Computed values

CsRuH2Cl8 (space group C2/m) / r2SCAN+rVV10 shifted to the HSE06 gap / static refractive index n(0) 2.11 / high-frequency dielectric constant 4.45 / index of refraction n for 589 nm light 2.36 / zero-frequency electronic birefringence Δn(0) 0.072 / birefringence (λ = 589 nm) 1.083 / direct absorption onset at α = 1 μm⁻¹ 1.77 eV
HgCdGe2O6 (space group C2/c) / r2SCAN shifted to the HSE06 gap / static refractive index n(0) 1.89 / high-frequency dielectric constant 3.59 / index of refraction n for 589 nm light 1.94 / zero-frequency electronic birefringence Δn(0) 0.106 / birefringence (λ = 589 nm) 0.112 / Abbe value 29
silver bismuth telluride (AgBiTe2) (space group Pnma) / r2SCAN+rVV10 shifted to the HSE06 gap / static refractive index n(0) 4.07 / high-frequency dielectric constant 16.6 / index of refraction n for 589 nm light 5.49 / zero-frequency electronic birefringence Δn(0) 0.245 / birefringence (λ = 589 nm) 0.402 / direct absorption onset at α = 1 μm⁻¹ 1.44 eV
Be2Br6CsRb (space group C2/c) / r2SCAN+rVV10 shifted to the HSE06 gap / static refractive index n(0) 1.63 / high-frequency dielectric constant 2.65 / index of refraction n for 589 nm light 1.65 / zero-frequency electronic birefringence Δn(0) 0.072 / birefringence (λ = 589 nm) 0.078 / Abbe value 40